When MnCoSn₄ (No. 97) is calculated with r2SCAN meta-GGA, the distance between the nearest manganese and cobalt atoms is 2.68 Å and the distance between the nearest manganese and tin atoms is 2.81 Å.
We ran r2SCAN meta-GGA on Sr₂MgAg₆ (No. 164) and found that its dNN(Ag–Ag) is 2.82 Å, its distance between the nearest magnesium and silver atoms is 2.83 Å and its distance between the nearest strontium and silver atoms is 3.31 Å.
When MgRh2Ga2 (P4/mbm) is calculated with r2SCAN meta-GGA, the distance between the nearest rhodium and gallium atoms is 2.51 Å and the distance between the nearest magnesium and gallium atoms is 2.79 Å.
We ran r2SCAN meta-GGA on ScNbCo (No. 12) and found that its distance between the nearest niobium and cobalt atoms is 2.37 Å and its distance between the nearest scandium and cobalt atoms is 2.74 Å.
We ran r²SCAN+U+rVV10 on CsTlFe₂Cl₆ (No. 15) and found that its distance between the nearest iron and chlorine atoms is 2.26 Å, its distance between the nearest thallium and chlorine atoms is 3.08 Å and its distance between the nearest cesium and chlorine atoms is 3.53 Å.
When C₅H₁₂N₂O₃ (No. 13) is calculated with r²SCAN+rVV10, the distance between the nearest hydrogen and nitrogen atoms is 1.01 Å, the distance between the nearest carbon and hydrogen atoms is 1.09 Å and the distance between the nearest carbon and oxygen atoms is 1.25 Å.
When Sc₄ZnGeC₂ (No. 187) is calculated with r2SCAN meta-GGA, the distance between the nearest scandium and carbon atoms is 2.27 Å, the distance between the nearest scandium and germanium atoms is 2.92 Å and the distance between the nearest scandium and zinc atoms is 3.03 Å.
When FrFe₂Cl₈ (No. 12) is calculated with r²SCAN+U+rVV10, the distance between the nearest iron and chlorine atoms is 2.17 Å and the distance between the nearest francium and chlorine atoms is 3.59 Å.
When MnRhTiO6 (P-31c) is calculated with r²SCAN+U, the distance between the nearest manganese and oxygen atoms is 1.92 Å, the distance between the nearest titanium and oxygen atoms is 1.95 Å and the distance between the nearest rhodium and oxygen atoms is 1.98 Å.
When Ba₅Sr₂ (No. 166) is calculated with r2SCAN meta-GGA, the distance between the nearest barium and strontium atoms is 4.22 Å and the dNN(Ba–Ba) is 4.30 Å.
When BaFeAsO (No. 129) is calculated with r2SCAN meta-GGA, the distance between the nearest iron and arsenic atoms is 2.44 Å and the distance between the nearest barium and oxygen atoms is 2.49 Å.
We ran r2SCAN meta-GGA on Pt₃V₂S₈ (No. 55) and found that its distance between the nearest platinum and sulfur atoms is 2.30 Å and its distance between the nearest vanadium and sulfur atoms is 2.34 Å.
We ran r2SCAN meta-GGA on YMg₇Ni₅ (No. 44) and found that its dNN(Ni–Ni) is 2.54 Å, its distance between the nearest magnesium and nickel atoms is 2.56 Å, its dNN(Mg–Mg) is 2.72 Å and its distance between the nearest yttrium and magnesium atoms is 2.84 Å.
When Zr2Ti4C3As3 (C2/c) is calculated with r2SCAN meta-GGA, the distance between the nearest titanium and carbon atoms is 2.16 Å, the distance between the nearest zirconium and carbon atoms is 2.29 Å and the distance between the nearest titanium and arsenic atoms is 2.65 Å.
When HfMn (No. 227) is calculated with r2SCAN meta-GGA, the dNN(Mn–Mn) is 2.56 Å and the distance between the nearest hafnium and manganese atoms is 2.85 Å.
We ran r2SCAN meta-GGA on Sr₂Pt₂Ga₃Sn (No. 8) and found that its distance between the nearest platinum and gallium atoms is 2.58 Å, its distance between the nearest platinum and tin atoms is 2.72 Å and its distance between the nearest strontium and platinum atoms is 3.11 Å.
When BaY₂Zn₃ (No. 123) is calculated with r2SCAN meta-GGA, the distance between the nearest yttrium and zinc atoms is 3.02 Å and the distance between the nearest barium and zinc atoms is 3.54 Å.
When Tl₂SnI₄ (No. 65) is calculated with r²SCAN+rVV10, the distance between the nearest tin and iodine atoms is 3.21 Å and the distance between the nearest thallium and iodine atoms is 3.44 Å.
When La₆As₃TeS₂ (No. 12) is calculated with r²SCAN+rVV10, the distance between the nearest lanthanum and arsenic atoms is 2.96 Å, the distance between the nearest lanthanum and sulfur atoms is 3.02 Å and the distance between the nearest lanthanum and tellurium atoms is 3.17 Å.
We ran r²SCAN+rVV10 on NaPtBr₅ (No. 15) and found that its distance between the nearest platinum and bromine atoms is 2.48 Å and its distance between the nearest sodium and bromine atoms is 2.92 Å.
We ran r2SCAN meta-GGA on WFe₂Ir (No. 119) and found that its distance between the nearest iron and iridium atoms is 2.63 Å and its distance between the nearest tungsten and iron atoms is 2.63 Å.
We ran r²SCAN+rVV10 on ordered Cs₁.₅K₀.₅AuSb (No. 6) and found that its distance between the nearest gold and antimony atoms is 2.65 Å, its distance between the nearest potassium and gold atoms is 3.55 Å and its distance between the nearest cesium and gold atoms is 3.66 Å.
When SrTcO₄I (No. 12) is calculated with r²SCAN+rVV10, the distance between the nearest technetium and oxygen atoms is 1.71 Å, the distance between the nearest strontium and oxygen atoms is 2.48 Å and the distance between the nearest strontium and iodine atoms is 3.23 Å.
We ran r²SCAN+rVV10 on Cu₂AuF₈ (No. 12) and found that its distance between the nearest copper and fluorine atoms is 1.77 Å and its distance between the nearest gold and fluorine atoms is 1.92 Å.
When Y₃GaC₃ (No. 51) is calculated with r2SCAN meta-GGA, the dNN(C–C) is 1.32 Å, the distance between the nearest gallium and carbon atoms is 2.03 Å and the distance between the nearest yttrium and carbon atoms is 2.35 Å.
We ran r2SCAN meta-GGA on Nb₂CuZn (No. 123) and found that its distance between the nearest niobium and copper atoms is 2.75 Å and its dNN(Zn–Zn) is 2.80 Å.
When NiPd5P (P4/mmm) is calculated with r2SCAN meta-GGA, the distance between the nearest palladium and phosphorus atoms is 2.40 Å and the distance between the nearest nickel and palladium atoms is 2.75 Å.
When SbTeCl (No. 186) is calculated with r²SCAN+rVV10, the distance between the nearest antimony and chlorine atoms is 2.93 Å and the distance between the nearest antimony and tellurium atoms is 2.95 Å.
We ran r2SCAN meta-GGA on PtZn₂ (No. 62) and found that its distance between the nearest platinum and zinc atoms is 2.62 Å.
When FePd6Au2 (C2/m) is calculated with r2SCAN meta-GGA, the distance between the nearest iron and palladium atoms is 2.72 Å, the distance between the nearest palladium and gold atoms is 2.72 Å and the dNN(Pd–Pd) is 2.75 Å.
When CsMnN₂ (No. 64) is calculated with r2SCAN meta-GGA, the distance between the nearest manganese and nitrogen atoms is 1.74 Å and the distance between the nearest cesium and nitrogen atoms is 3.04 Å.
When Fe2ZrAl (Pmma) is calculated with r2SCAN meta-GGA, the dNN(Fe–Fe) is 2.40 Å, the distance between the nearest iron and aluminum atoms is 2.53 Å and the distance between the nearest iron and zirconium atoms is 2.71 Å.